Calculated properties

Compound & Space group & Case & Functional & Formation energy with the Fermi level at midgap [eV] \\
\hline
ordered CdSn0.5Si0.5P2 & I-4, #82 & Sb-for-Sn substitution (Sb_Sn), under the most favorable growth conditions for the defect & r²SCAN with HSE06 band edges & 1.01 \\
BaNdGaO4 & P2_12_12_1, #19 & Nd-on-Ga antisite (Nd_Ga), under the most favorable growth conditions for the defect & r²SCAN with HSE06 band edges & 1.75 \\